Computed values

When SnCu₃SeS₃ (space group Cm) is calculated with r2SCAN, the mean Bader effective charge QB of Cu is 0.55 e, the mean Bader effective charge QB of Sn is 1.43 e, the mean Bader effective charge QB of Se is -0.64 e and the mean Bader effective charge QB of S is -0.82 e. We ran r2SCAN+rVV10 on LaPu2I6 (space group C2/m) and found that its mean Bader effective charge QB of La is 1.63 e, its mean Bader effective charge QB of Pu is 1.24 e and its mean Bader effective charge QB of I is -0.68 e.